Crystal & Space group & Case & Method & Result \\
\hline
AlSiTe3 & P-31m & - & r2SCAN & mean atomic volume 30.6 Å3/atom \\
LiFeO2 (lithium iron(III) oxide) & Pnnm & - & r2SCAN+U & magnetization M 0.00 μ_B/atom \\
CoMn7O12 & C2/c & - & r2SCAN+U & crystallographic density D_x 5.04 g/cm³; E_hull (compound itself excluded from the hull) 6 meV atom⁻¹ \\
Mn2Co2N & P4/mmm & double counting: fixed, kelvin: 600 & PBEsol+DMFT at 600 K with a fixed double counting & magnetic-ion share of the DMFT DOS at the gap edge where that share is smaller (0 if gapless or if a wide band sets the gap) 0.0 % \\
RbNa2ScF6 & R3c & - & LDA & magnetization M 0.00 μ_B/atom \\
Li2AuAs & F-43m & - & r2SCAN & crystallographic density D_x 7.75 g/cm³; atomisation energy per atom 2.94 eV per atom; total DOS at the Fermi energy 0.073 per eV per atom \\
CoSbSe2S & Pnma & - & r2SCAN+rVV10 & crystallographic density D_x 5.99 g/cm³; E_hull (compound itself excluded from the hull) 54 meV atom⁻¹; atomisation energy per atom 3.59 eV per atom \\
KCu2O4 & Fmmm & - & r2SCAN & magnetization M 0.14 μ_B/atom \\